We ran DD-PBE0 on HSE06 geometries on a Hf dopant on a Ga site (Hf$_{Ga}$) in cubic gallium arsenide (charge 0, spin 1/2, about D2 symmetry, nucleus: As with 4 Ga at 2.45 to 2.46 Å, 6.2 Å from the atom with the most spin, mean of 4 alike) and found that its arsenic-75 quadrupolar coupling constant C$_{Q}$ is -3.21 MHz and its integrated spin magnetization in the atom's Voronoi volume is 0.003 electrons.